Simulation summary

| Formula | Space group | Method | Formation energy [eV/atom] | lab value |
|---|---|---|---|---|
| zirconium tin oxide ZrSnO4 | Pmma | PBEsol | -2.4 | - |
| BN | P-6m2 | LDA | -1.5 | BN (hexagonal, P63/mmc): formation enthalpy = -1.31 eV/atom (298 K, fluorine combustion calorimetry) |
| tetragonal AgInSe2 | - | PBEsol | -0.4 | formation enthalpy = -241.8 kJ/mol, or -0.6265 eV/atom |
| FeCo4 intermetallic | C2/m | PBEsol | 0.0 | - |